First-principles data

## PdSn, (110) slab, with a thickness of about 10 Å
rev-vdW-DF2 results
work function: 4.46 eV

## MgAu4Zn2Al in #166
HSE06 results
computed band gap: 0.00 eV

## Ta2AlC MAX phase in P63/mmc
r2SCAN+SOC results
density of states within about 0.2 eV of the Fermi level: 0.331 states/eV per atom

## cubic niobium-tin, point defect Si_Sn, 1-in-8 replacement
OFR2 results
density of states within about 0.4 eV of the Fermi level: 1.110 states/eV per atom